| Compound | Symmetry | Case | observed | Theory | Remark | Mean electron effective mass [electron masses] |
|---|---|---|---|---|---|---|
| BaSrO4 | P4/mmm | (1+1) SL | - | r2SCAN | - | 0.58 |
| InGaAl2AsP2Sb | Pm | (2+2) SL | - | LDA | doubtful: the gap is so narrow that the bands may be inverted | 0.13 |
| wurtzite AlAs | P63mc | - | AlAs (F-43m): electron mass = 0.34 m_e (300 K, density-of-states, per valley) | PBEsol | - | 0.30 |
| Hf2ZrTiO8 | P-4m2 | (2+2) SL | - | PBE | - | 1.17 |
| Li2SrTaNbO7 | I4mm | 1 + 1 superlattice | - | LDA | - | 0.41 |
| Ti2Ni2SiGe | R3m | (1+1) SL | - | PBEsol | - | 0.86 |
| GeZnO2 | P4mm | - | - | rev-vdW-DF2 | - | 0.88 |
| InGaAsP | Pmm2 | - | - | PBEsol | doubtful: the gap is so narrow that the bands may be inverted | 0.03 |